| Formula | System | Functional | Remark | Result |
|---|---|---|---|---|
| NH2/NH-terminated amorphous Si3N4 (4.3 NH2/nm², 4.3 NH/nm²) | reaction N-H* + MoCl5 → N-MoCl4* + HCl at a full inhibitor layer of 2,2,6,6-tetramethyl-3,5-heptanedione (enol) (bound by Hthd + NH2* → C11H19O2* + NH3; 1.7 per nm²), less one molecule per cell,, cell footprint 1.16 nm², gas pressure set to 10 Pa | transition-state theory on r²SCAN+rVV10 | not checked against measurements; an unconfirmed saddle; its edge-sharing tetrahedra may be unusually reactive; one patch of a glass that a learned potential made; the adsorbed precursor is ionized, so this holds only at about one per cell; the reference layer relaxed to a lower form; the slab has a lower form; with estimated vibrations | lg(r_net / s⁻¹) per site, competing pathways excluded, T = 250 °C 4.1; lg(r_net / s⁻¹) per site, competing pathways excluded, T = 400 °C 3.8; lg(r_net / s⁻¹) per site, competing pathways excluded, T = 550 °C 3.4 |
| bare W(110) slab | reaction MoCp2H2 → C10H11Mo* + H* (by C-H scission; MoCp2H2 = bis(cyclopentadienyl)dihydridomolybdenum) at a full inhibitor layer of acetylacetone (enol) (bound by Hacac → C5H7O2* + ½ H2; 2.7 per nm²), cell footprint 1.48 nm², gas pressure set to 10 Pa | transition-state theory on r²SCAN+rVV10 | not checked against measurements; assumes that the H is carried off; the inhibitors move aside, over an unknown barrier; with estimated vibrations | lg(r_net / s⁻¹) per site, competing pathways excluded, T = 150 °C -23.4; lg(r_net / s⁻¹) per site, competing pathways excluded, T = 250 °C -19.2; lg(r_net / s⁻¹) per site, competing pathways excluded, T = 350 °C -16.3 |
| SiOCH, modeled as methylated amorphous SiO2 with 2.8 Si-CH3 and 1.4 OH per nm² | reaction O-H* + SnCl4 → O-SnCl3* + HCl, cell footprint 1.45 nm², gas pressure set to 10 Pa | transition-state theory on rev-vdW-DF2//r²SCAN+rVV10 | this method missed its lab check on sticking probabilities; one patch of a glass that a learned potential made; the slab may have a lower form | lg(r_net / s⁻¹) per site, competing pathways excluded, T = 150 °C -3.1; lg(r_net / s⁻¹) per site, competing pathways excluded, T = 250 °C -2.6; lg(r_net / s⁻¹) per site, competing pathways excluded, T = 350 °C -2.2; lg(r_net / s⁻¹) per site, competing pathways excluded, T = 450 °C -2.0 |
| amorphous HfO2 surface with an OH density of 6.7 nm⁻² | reaction O-H* + HfCp2Me2 → O-Hf(C5H5)Me2* + CpH (HfCp2Me2 = bis(cyclopentadienyl)dimethylhafnium) at a full inhibitor layer of aniline (bound by aniline + OH* → C6H6N* + H2O; 4.2 per nm²), cell footprint 1.19 nm², gas pressure set to 10 Pa | transition-state theory on ωB97M-V//r²SCAN+rVV10 | not checked against measurements; from a constrained structure, not a true saddle; one patch of a glass that a learned potential made; the final products' energy is unknown; with estimated vibrations | lg(r_net / s⁻¹) per site, competing pathways excluded, T = 150 °C -63.4; lg(r_net / s⁻¹) per site, competing pathways excluded, T = 250 °C -51.8; lg(r_net / s⁻¹) per site, competing pathways excluded, T = 350 °C -43.9 |
| bare Cu(111) slab | reaction Hf(NEtMe)4 → Hf(NEtMe)3* + NEtMe* (Hf(NEtMe)4 = tetrakis(ethylmethylamido)hafnium) at a full inhibitor layer of butylphosphonic acid (bound by BuPO3H2 → PC4H10O3* + ½ H2; 5.4 per nm²), less one molecule per cell,, cell footprint 1.48 nm², gas pressure set to 10 Pa | transition-state theory on optB88-vdW//r²SCAN+rVV10 | not checked against measurements; a surface atom is drawn up, over an unknown barrier; from a constrained structure, not a true saddle; the final products' energy is unknown; the inhibitors move aside, over an unknown barrier; the reference layer relaxed to a lower form; with estimated vibrations | lg(r_net / s⁻¹) per site, competing pathways excluded, T = 150 °C -36.6; lg(r_net / s⁻¹) per site, competing pathways excluded, T = 250 °C -30.7; lg(r_net / s⁻¹) per site, competing pathways excluded, T = 350 °C -26.7 |
| amorphous Ta2O5 surface with an OH density of 4.7 nm⁻² | reaction O-H* + Hf(MeCp)2Me(OMe) → O-Hf(MeCp)2(OMe)* + CH4 (Hf(MeCp)2Me(OMe) = methoxo(methyl)bis(methylcyclopentadienyl)hafnium), cell footprint 1.27 nm², gas pressure set to 10 Pa | transition-state theory on HSE06-D3(BJ)//r²SCAN+rVV10 | r2SCAN+rVV10 missed its lab check on sticking probabilities; one patch of a glass that a learned potential made; the adsorbed molecule has a nearly broken bond; the slab has a lower form | lg(r_net / s⁻¹) per site, competing pathways excluded, T = 150 °C 4.1; lg(r_net / s⁻¹) per site, competing pathways excluded, T = 250 °C 4.1; lg(r_net / s⁻¹) per site, competing pathways excluded, T = 350 °C 4.0; lg(r_net / s⁻¹) per site, competing pathways excluded, T = 450 °C 3.8 |
| bare TiN(100) | reaction Hacac → acac* + H* (by O-H scission, with the H going to the surface's N; Hacac = acetylacetone (enol)), 1.16 nm² cell, gas at 10 Pa | transition-state theory on optB88-vdW//r²SCAN+rVV10 | r2SCAN+rVV10 missed its lab check on sticking probabilities; a structure isn't fully relaxed; the product can fall back, so it assumes a further step that takes 1 s | lg(r_net / s⁻¹) per site, competing pathways excluded, T = 150 °C -4.4; lg(r_net / s⁻¹) per site, competing pathways excluded, T = 250 °C -3.3; lg(r_net / s⁻¹) per site, competing pathways excluded, T = 350 °C -3.1; lg(r_net / s⁻¹) per site, competing pathways excluded, T = 450 °C -4.4 |
| bare Ru(0001) | reaction C2H3O2* + H2 → AcOH + H* at a full inhibitor layer of acetic acid (bound by AcOH → C2H3O2* + ½ H2; 7.6 per nm²), 1.57 nm² cell, gas at 10 Pa | transition-state theory on optB88-vdW//r²SCAN+rVV10 | r2SCAN+rVV10 missed its lab check on layers' densities and losses; includes a rearrangement of the surface | lg(r_net / s⁻¹) per site, competing pathways excluded, T = 150 °C -16.5; lg(r_net / s⁻¹) per site, competing pathways excluded, T = 250 °C -12.9; lg(r_net / s⁻¹) per site, competing pathways excluded, T = 350 °C -10.4; lg(r_net / s⁻¹) per site, competing pathways excluded, T = 450 °C -8.6 |